Calculated properties

## orthorhombic NbRhSi(210) surface in Pnma
r2SCAN meta-GGA results
γ_surf: 2.4 J/m2

## orthorhombic Cu2MnS3(031) surface in Fdd2
r2SCAN meta-GGA results
γ_surf: 0.5 J/m2

## orthorhombic B2NiW2(121) surface in Immm, no spin
r2SCAN meta-GGA results
γ_surf: 3.3 J/m2

## monoclinic As3Ge2Mg2P(31-1) surface in C2
r2SCAN+rVV10 results
remark: may be polar
γ_surf: 0.9 J/m2

## In5Se8 in F-43m, (110) surface
r2SCAN+rVV10 results
γ_surf: 0.3 J/m2

## trigonal Mg2O7Rb2Si2(10-11) surface in P-31m
r2SCAN meta-GGA results
γ_surf: 0.6 J/m2

## tetragonal Sn4TcZn(100) surface in I4/mcm
r2SCAN meta-GGA results
γ_surf: 1.0 J/m2

## rhombohedral GaO6Sc3(12-32) surface in R-3
r2SCAN meta-GGA results
γ_surf: 1.6 J/m2

## orthorhombic HfSbTi(210) surface in Pnma
r2SCAN meta-GGA results
γ_surf: 1.3 J/m2

## chalcopyrite AlLiTe2(102) surface
r2SCAN+rVV10 results
γ_surf: 0.5 J/m2

## rhombohedral HgSeTeZn(11-20) surface in R3m
r2SCAN+rVV10 results
γ_surf: 0.4 J/m2

## hexagonal Fe3MnTa2(20-23) surface in P63/mmc
r2SCAN meta-GGA results
γ_surf: 3.0 J/m2

## Ta3W4 in I4/mmm, (110) surface
r2SCAN meta-GGA results
γ_surf: 3.2 J/m2

## hexagonal ClHMgO(10-12) surface in P63mc
r2SCAN+rVV10 results
remark: may be polar
γ_surf: 0.7 J/m2

## ε-FeSi(110) surface, no spin
GGA-PBEsol results
γ_surf: 2.8 J/m2

## tetragonal In2SbTe(001) surface in P4/mmm
r2SCAN+rVV10 results
γ_surf: 0.4 J/m2

## orthorhombic AuK3Sn4(110) surface in Pmmn
r2SCAN+rVV10 results
remark: may be polar
γ_surf: 0.3 J/m2

## Mn3Co3Ga2 in R3m, (10-11) surface
r2SCAN meta-GGA results
γ_surf: 2.2 J/m2

## tetragonal CaZn11(301) surface in I41/amd
r2SCAN meta-GGA results
γ_surf: 1.2 J/m2

## hexagonal Hf2Te3(0001) surface in P63/mmc
r2SCAN+rVV10 results
γ_surf: 0.2 J/m2

## pyrochlore Ge2In2O7(111) surface
r2SCAN meta-GGA results
remark: may be polar
γ_surf: 1.6 J/m2

## Ti4Cu2O in Fd-3m, (110) surface
r2SCAN meta-GGA results
γ_surf: 2.2 J/m2

## Sm2Dy3Ge4 in P21/c, (11-3) surface
r2SCAN meta-GGA results
γ_surf: 1.2 J/m2

## tetragonal NbO4Sr2(110) surface in I4/mmm
GGA-PBEsol results
γ_surf: 1.1 J/m2